First-principles data

With DFT (r2SCAN), we obtain for a (0001) film of MgGa2 (about 10 Å thick, with In for the outermost Ga) (remark: doubtful) a work function of 4.36 eV.

Calculations on triclinic Fe$_3$Pd$_2$Ni$_2$ (space group P$\bar{1}$) with HSE03 yield a calculated band gap of 0.00 eV.

With hybrid DFT (HSE06), we obtain for the (100) surface plane of orthorhombic TiMo$_3$ (space group Cmmm) (slab thickness = 9.4 Å) a calculated band gap of 0.00 eV.

With DFT (r2SCAN), we obtain for a Cs-on-K substitution (CsK) in monoclinic KAs$_2$ (space group C2/m) (1 in every 12 substituted) a substitution energy of 0.06 eV.

With WC, we obtain for the (101) surface plane of L10 VRh (slab thickness = 10.8 Å) (remark: doubtful: the cells may differ in a second way, such as a distortion that only some of them made, so their differences needn't come from the stated change) a density of states within about 0.2 eV of the Fermi level of 0.883 states/eV per atom.

Calculations on the (101) surface of La2Hf2O5Se2 (space group I4/mmm) (8.0 Å film) with N12 (remark: doubtful: it includes the strain energy of another functional's geometry) yield a surface energy of 0.85 J/m2.

With r2SCAN-L, we obtain for a N-on-C substitution (NC) (next to 3 Nb and 1 Si) in trigonal TaNb$_2$SiC$_4$ (space group P3m1) (1 in every 16 substituted) a density of states within about 0.4 eV of the Fermi level of 0.429 states/eV per atom.

Calculations on the (010) surface plane of monoclinic Sn$_3$GeSi$_2$ (space group Cm) (H-passivated thin film, t = 6.4 Å) with DFT (LDA) (remark: doubtful: it includes the strain energy of another functional's geometry) yield a surface energy relative to the bulk and H2 molecules of 0.128 J/m².

Calculations on NbReSe4 (space group Pm) with r2SCAN+D3(BJ) yield a lattice constant a of 5.762 Å, a lattice constant b of 3.329 Å, a lattice constant c of 6.796 Å, a density of 7.920 g/cm³, a mean distance to the nearest neighbour of 2.522 Å and a mean distance from Re to its 6 nearest neighbours of 2.517 Å.

Calculations on a (110) film of ScHf$_3$Pt$_2$ (about 8 Å thick, orientation given in the ordered crystal's axes, with yttrium in place of the outermost scandium) with DFT (r2SCAN) yield a density of states within about 0.2 eV of the Fermi level of 0.783 states/eV per atom.

With optPBE-vdW, we obtain for monoclinic TiSe$_2$ (space group C2/m) a density of states within about 0.4 eV of the Fermi level of 0.353 states/eV per atom.

With hybrid DFT (HSE06), we obtain for the (001) surface plane of monoclinic Mg$_2$PdAu$_8$ (space group C2/m) (slab thickness = 12.4 Å) a calculated band gap of 0.00 eV.